HSE06 run on Sn3Se4 in R-3m, sheet, 1 layer (remark: doubtful: it includes the strain energy of another functional's geometry) finished: heat of formation = -0.35 eV per atom
vdW-DF2 run on NiTi3S6 in R-3 (remark: doubtful: it includes the strain energy of another functional's geometry) finished: heat of formation = -1.29 eV per atom